DFT results

formula	symmetry	method	ρλ product along the least favorable axis [×10⁻¹⁶ Ω m²]
Ti2Ir5ZnB2	P4/mbm, No. 127	r2SCAN	227
Ca<sub>2</sub>RhCu<sub>3</sub>Ga<sub>4</sub>	P-4m2, tetragonal	r2SCAN	42.0